Calculated properties

| compound | space group | theory | result |
|---|---|---|---|
| rhombohedral MnFeTi(PO₄)₃ | R3c | r2SCAN+U | electrons per atom (filled shells, P 3p) 1.0; band centre from the valence band top (filled shells, P 3p) -5.58 eV; electrons per atom (filled shells, O 2p) 5.1; band centre from the valence band top (filled shells, O 2p) -3.36 eV |
| Rb2AgPdF6 | Fm-3m | r2SCAN meta-GGA | interband ε2 (3 eV) 1.1; interband ε2 (5 eV) 0.27 |
| Ca6Ag2Al | Fmmm | r2SCAN meta-GGA | resistivity times mean free path along worst axis 42.5 ×10⁻¹⁶ Ω m² |
| triclinic C₉H₁₄BrCl₃ | P-1 | r2SCAN+rVV10 | energy above hull 95 meV/atom; cohesive energy 4.17 eV/atom; density 1.87 g/cm³ |
| monoclinic CoAuSe₂ | P2₁/m | r2SCAN meta-GGA | mean Bader charge (Co) 0.61 e; mean Bader charge (Au) 0.04 e; mean Bader charge (Se) -0.32 e |
| tetragonal CaRhIrGe₂ | I-4m2 | r2SCAN meta-GGA | resistivity times mean free path along worst axis 22.5 ×10⁻¹⁶ Ω m² |
| V3MnRu4 | Pmmm | r2SCAN meta-GGA | net magnetic moment 0.00 μB per atom |
| Nb6VSn | Pm-3 | r2SCAN meta-GGA | unscreened plasma energy of free electrons 2.74 eV; lowest plasmon 19.68 eV; plasmonic quality −ε1/ε2 at 633 nm 0.23; sunlight absorbed by an opaque piece 34 %; daylight through a 10 nm film 16 %; mean interband ε2 from 800 to 2500 nm 69 |